crystal  symmetry  system  method  remark  result
dirubidium oxide (Rb2O)  R-3m  -  HSE  doubtful: it includes the strain energy of another functional's geometry  relative total energy (Fm-3m phase taken as zero) 19.08 meV per atom
CsTaOBrCl3  P1  -  HSE06+D3(BJ)  -  lowest q = 0 optical phonon frequency ν_opt (minus sign if imaginary) 36.08 cm^-1
La3SnC  I4mm  -  r²SCAN  doubtful: it relaxed to a cell whose proportions differ from the given one's by over 8%  D(E) averaged from about 0.2 eV below to about 0.2 eV above EF 0.664 states/eV per atom
Ti2MnB2  Cmmm  -  HSE  without LO-TO splitting  ω_max(Γ) 846 cm^-1
Ru3CoNi2  Pmmm  -  PET-OMat-S (machine-learned potential)  -  shear modulus (VRH average) 116.7 GPa; E_VRH 301.3 GPa; polycrystalline Poisson's ratio ν (Hill average) 0.290; speed of sound (longitudinal, polycrystalline) 6.051 km/s; transverse sound velocity vt of the polycrystalline aggregate 3.289 km/s; Debye temperature from elastic constants 473.3 K
Pb3SSe2  P-3m1  -  WC  doubtful: the gap is so narrow that the bands may be crossed or inverted  computed band gap Eg 0.11 eV
TiAg  Pmma  (010) in-plane biaxial strain of +2.4%  HSE03  -  total magnetic moment per atom 0.76 μB/atom
ZnY3N  Pm-3m  -  r²SCAN  without LO-TO splitting  ω_max(Γ) 381 cm^-1
MgLu2SnO6  R-3  -  r²SCAN  -  me* 0.38 m_e
CdHg2STe2  C222  -  Stillinger-Weber (force field)  doubtful: it relaxed to a cell whose proportions differ from the given one's by over 8%  shear modulus (VRH average) 7.39 GPa; E_VRH 20.87 GPa; polycrystalline Poisson's ratio ν (Hill average) 0.412; speed of sound (longitudinal, polycrystalline) 2.526 km/s; transverse sound velocity vt of the polycrystalline aggregate 0.977 km/s; Debye temperature from elastic constants 107.8 K
SrZnInGa2  Imm2  -  GGA-PBEsol  -  ΔHf -0.38 eV per atom
BaAuZn2Ga  Imm2  -  optB88-vdW  -  D(E) averaged from about 0.2 eV below to about 0.2 eV above EF 0.545 states/eV per atom
SnSeTe  P-3m1  +3% biaxial strain in the (0001) plane, other dimensions held  LDA  doubtful  D(E) averaged from about 0.2 eV below to about 0.2 eV above EF 0.592 states/eV per atom
Sr2CuInO3Se  P4/nmm  -  GGA-PBEsol  -  me* 0.17 m_e
Si2GeSn  Fmm2  +0.5% strain applied along the [001] axis  LDA  -  ΔE vs. the undeformed cell 0.171 meV per atom; uniaxial stress (+ tensile, − compressive) 0.445 GPa
Ti2TaCu3  Pmmm  -  HSE  doubtful: it relaxed to a cell whose proportions differ from the given one's by over 8%  lowest q = 0 optical phonon frequency ν_opt (minus sign if imaginary) 62.97 cm^-1